Ag8In3Sb (R3m)
functional: PBEsol
ΔEf: 0.02 eV/atom

TiRuPtAl (I-4m2)
functional: HSE06
ΔEf: -1.11 eV/atom

ordered GaAs0.375Sb0.625 (P3m1)
functional: r²SCAN
ΔEf: -0.27 eV/atom

HfW3N2 (P4mm)
functional: HSE06
ΔEf: -0.57 eV/atom

Sb4AlN3As2 (Cm)
functional: PET-OMAD-S (machine-learned potential)
ΔEf: 0.13 eV/atom

EuAgSeF (P4/nmm)
functional: SevenNet-0 (machine-learned potential)
ΔEf: -1.99 eV/atom

Pb2HfNbO6 (Fm-3m)
functional: rSCAN
remark: doubtful: it includes the strain energy of another functional's geometry
ΔEf: -2.51 eV/atom

CuIn3 (Pm-3m)
functional: PET-OMat-S (machine-learned potential)
ΔEf: 0.17 eV/atom

HfSTe (R-3m)
functional: r²SCAN
remark: doubtful: it includes the strain energy of another functional's geometry
ΔEf: -1.39 eV/atom

NaLiRaSnTe4 (I-4)
functional: PET-MAD-S 1.6 (machine-learned potential)
ΔEf: -1.03 eV/atom

Ta6CrOsRu4 (Immm)
functional: PET-OMat-S (machine-learned potential)
ΔEf: -0.30 eV/atom

SrRhO3 (Imma)
functional: BLYP
remark: doubtful: it includes the strain energy of another functional's geometry
ΔEf: -1.88 eV/atom

LiAgVF6 (P312)
functional: PBEsol
ΔEf: -2.43 eV/atom

tellurium(IV) oxide (TeO2) (C2/c)
functional: RPA@r2SCAN
ΔEf: -1.09 eV/atom
experiment: TeO2 (P41212): formation enthalpy -77.69 kcal/mol (298 K)

AuFeClBr3 (P1)
functional: rev-vdW-DF2
ΔEf: -0.52 eV/atom

Ag4Hg2SiGeSe4Te4 (C2)
functional: MACE-MPA-0 (machine-learned potential)
ΔEf: -0.19 eV/atom